Crystal & Symmetry & Functional & Reflectance at 450 nm [%] & Reflectance at 550 nm [%] & Reflectance at 633 nm [%] & Reflectance at 650 nm [%] \\
\hline
Ag6GaAl & R-3 & DFT-r2SCAN & 69 & 75 & 77 & 77 \\